Calculated properties

WC gives monoclinic barium strontium calcium oxide BaSr2Ca2O5 in C2/m (remark: doubtful: it includes the strain energy of another functional's geometry) an energy of mixing from BaSr4O5 and BaCa4O5 in the C2/m structure of 13.92 meV/atom.